Computed values

We ran hybrid DFT (HSE06) on trigonal NiS₂O₆F₂ [P3̄, No. 147] and found that its computed energy band gap is 5.92 eV. When rhombohedral MnV₂Se₄S₂ [R3m, No. 160] is calculated with hybrid DFT (HSE06), the computed energy band gap is 0.00 eV.